Calculated properties

Formula	Space group	Case	Functional	Theoretical energy band gap [eV]
Y₂Ag₂Te₃Se	No. 164	-	HSE06 hybrid DFT	1.27
Rb₂TeO₂F₄	No. 87	(101) face, 15.3-Å-thick slab	DFT (PBEsol)	3.32
Sb₄As₂TeS₃	No. 8	-	HSE06+D3	0.58
NbFeS₅	No. 11	-	rVV10	0.00
YS	-	(001) film, about 11 Å thick	HSE06 hybrid DFT	0.00
L12 ScRh₃	-	(311) face, 5.8-Å-thick slab	r²SCAN+rVV10	0.00
La₂Sc₃	No. 166	(112̄0) face, 3.4-Å-thick slab	HSEsol	0.00
Sr₂BiF₂	-	(101) film, around 8 Å in thickness, indices relative to the ordered structure's axes	HSE06 hybrid DFT	0.00
Ti8C2N	C2/m	(001) surface, 9.0 Å film	r2SCAN meta-GGA	0.00
Ga₇N₃Sb₃As	No. 1	-	HSE06 hybrid DFT	0.59
YB₂C	No. 55	(100) face, 13.4-Å-thick slab	DFT-LDA	0.00
Ta6FeIr	Pm-3	-	HSE06 hybrid DFT	0.00